Calculated properties

We ran r2SCAN on Y2ZnGa3 [P3m1, No. 156] and found that its colour CIELAB (L*) is 77, its colour CIELAB (a*) is -1, its colour CIELAB (b*) is 3 and its colour CIELAB (C*) is 3.
We ran r2SCAN on BaMg5In2 [Immm, No. 71] and found that its colour CIELAB (L*) is 84, its colour CIELAB (a*) is -1, its colour CIELAB (b*) is -2 and its colour CIELAB (C*) is 2.
We ran r2SCAN on Zr2Pd4In3 [P-3m1] and found that its colour CIELAB (L*) is 73, its colour CIELAB (a*) is 0.00, its colour CIELAB (b*) is 0.00 and its colour CIELAB (C*) is 0.00.
When YPt3Zn2 [P63/mmc, No. 194] is calculated with r2SCAN, the colour CIELAB (L*) is 77, the colour CIELAB (a*) is 5, the colour CIELAB (b*) is 7 and the colour CIELAB (C*) is 8.
When Sr5Ca2Sn3N2 [Cmmm, No. 65] is calculated with r2SCAN, the colour CIELAB (L*) is 69, the colour CIELAB (a*) is -1, the colour CIELAB (b*) is 0.00 and the colour CIELAB (C*) is 1.
When La2Rh3GaSi4 [P-4m2] is calculated with r2SCAN, the colour CIELAB (L*) is 74, the colour CIELAB (a*) is 4, the colour CIELAB (b*) is 3 and the colour CIELAB (C*) is 5.
When Sc4ZnSnO [Cmcm, No. 63] is calculated with r2SCAN, the colour CIELAB (L*) is 75, the colour CIELAB (a*) is -1, the colour CIELAB (b*) is 6 and the colour CIELAB (C*) is 6.
We ran r2SCAN on Ca2ScPd4Sn3 [P-4m2, No. 115] and found that its colour CIELAB (L*) is 76, its colour CIELAB (a*) is 6, its colour CIELAB (b*) is 2 and its colour CIELAB (C*) is 6.